DFT results

Q: What does r2SCAN give for RbLiMoO4 in P63?
A: The density is 3.34 g/cm³, the energy relative to the most stable decomposition products is 5 meV per atom and the cohesive energy (E_coh) is 5.07 eV per atom.

Task: estimate the r2SCAN result for CaTb3Mn4O12 in Pm, No. 6 (remark: 4f moments left out).
Answer: maximum local moment m_max 3.19 μ_B, J_s 0.80 T, magnitude of the spin polarization at the Fermi level 100 % and E(lowest non-FM order) − E(FM) 21 meV per magnetic atom

Task: estimate the AFQMC on the volume (against r2SCAN) result for layered LiNbO2.
Answer: AFQMC volume correction -0.1 %

Q: What does G0W0 from HSE06 give for Rb3Mn2F7 in I4/mmm, No. 139?
A: The minimum direct quasiparticle gap within a single spin channel (G_0W_0, HSE06 starting point) is 7.54 eV, the splitting between majority- and minority-spin conduction band edges in HSE06-based G0W0 is 0.00 eV, the bandgap from single-shot GW on top of HSE06 is 7.53 eV and the VBM spin splitting (G0W0, HSE06 starting point) is 0.00 eV.

Task: estimate the r2SCAN+U+rVV10 result for Ba2FeO3Br in P4/nmm.
Answer: cell volume per atom 18.6 Å³ per atom

Q: What does r2SCAN give for the (110) surface of CaZrGeO5 in P-1, No. 2?
A: The E_vac − E_VBM is 6.77 eV.

Task: estimate the r2SCAN result for SrFe4Sb12 in Im-3.
Answer: cell volume per atom 23.1 Å³ per atom

Task: estimate the HSE06 result for K2GeOS2 in C2/m.
Answer: theoretical band gap 4.09 eV

Task: estimate the derived from diffusion Monte Carlo on cohesion (with LDA's fixed nodes) and from the RPA on formation and cohesion (on r2SCAN's orbitals) result for orthorhombic BeSiN2 in Pna21, No. 33.
Answer: RPA underbinding in the cohesive energy 0.23 eV per atom

Task: estimate the harmonic phonons (r2SCAN, with PBEsol+U's Born charges) result for SnVO4 in Cmmm, No. 65 (element: V).
Answer: frequency of the lowest-lying optic mode at the Brillouin-zone centre (r²SCAN, imaginary taken as negative) 88 cm⁻¹, highest Γ-point phonon frequency without LO-TO splitting (r2SCAN) 788 cm⁻¹, lowest phonon frequency at cell-doubling wave vectors from r2SCAN (negative values denote imaginary modes) 73 cm⁻¹, frequency of the most unstable phonon mode from r2SCAN (negative, or 0 if all modes are stable) 0 cm⁻¹, r²SCAN maximum phonon frequency ω_max 806 cm⁻¹ and r²SCAN mean phonon frequency 390 cm⁻¹

Task: estimate the r2SCAN result for the (023) surface of Sc4SiS2 in Cmcm, No. 63.
Answer: surface energy 1.10 J/m^2

Task: estimate the r2SCAN result for ErPdSn in P-62m, No. 189.
Answer: cell volume per atom 21.2 Å³ per atom

Q: What does PBEsol+DMFT at 600 K give for Ti4MoN4 in I4/m, No. 87?
A: The magnetic-ion PDOS normalized to the total DOS at the poorer DMFT gap edge (0 when the gap is absent or determined by a wide band) is 0.00 %.

Task: estimate the r2SCAN result for Fe7Ga3 in C2/m, No. 12.
Answer: maximum local moment m_max 2.72 μ_B, J_s 1.67 T, magnitude of the spin polarization at the Fermi level 20 % and E(lowest non-FM order) − E(FM) 46 meV per magnetic atom

Task: estimate the r2SCAN result for pyrite-type RuS2 in Pa-3, No. 205.
Answer: B_0 183 GPa

Task: estimate the HSE06 result for Cs2Ni2RhSe4 in C2/m, No. 12 (remark: the magnetic order is undecided).
Answer: maximum local moment m_max 0.72 μ_B and J_s 0.04 T

Task: estimate the HSE06 result for orthorhombic CaVO3 in Pnma.
Answer: theoretical band gap 1.74 eV

Q: What does r2SCAN give for the (01-12) surface of 19H-SiC in P3m1, No. 156 (remark: may be polar)?
A: The surface energy is 3.57 J/m^2.
Experimentally, SiC (phase not stated) has a mean surface energy of 2.8 J/m² (ceramic).

Task: estimate the the RPA on a reaction (on r2SCAN's orbitals) result for HgCd4S5 in R3m.
Answer: RPA-calculated energy change on liberating solid sulfur 0.35 eV per S atom

Task: estimate the PBEsol+DMFT at 600 K with U = 6 eV and a fixed double counting result for VMnGa5 in Cmmm, No. 65 (u: 6.0, double counting: fixed, bands: pbesol, kelvin: 600).
Answer: magnetic-ion PDOS normalized to the total DOS at the poorer DMFT gap edge (0 when the gap is absent or determined by a wide band) 0.00 %

Q: What does r2SCAN give for the (110) surface of Mn2Al in I4/mmm?
A: The surface energy is 1.60 J/m^2.

Q: What does r2SCAN give for C15 ZrMo2 in Fd-3m?
A: The exothermicity of reaction with solid S is 3.33 eV per S atom and the weight gain in the first step of sulfur uptake is 11.3 %.

Task: estimate the r2SCAN+rVV10 result for La2SnSe5 in Pbam, No. 55.
Answer: cell volume per atom 25.5 Å³ per atom

Task: estimate the the RPA on the volume (on r2SCAN's orbitals) result for Cs2SiO2(OH)2 in C2/c, No. 15.
Answer: equilibrium volume V_0 within the random phase approximation (RPA) 16.52 Å³ per atom